missing O atom with F added, near the boundary of amorphous HfO2 on amorphous SiO2, 0.3 Å into the amorphous HfO2 from interface 1 by r²SCAN (remark: one site in one model; not checked against measurements) -> binding energy (positive if bound) relative to interstitial F 4.8 Å into the amorphous SiO2 (Fermi level at the CBM of amorphous HfO2) 2.54 eV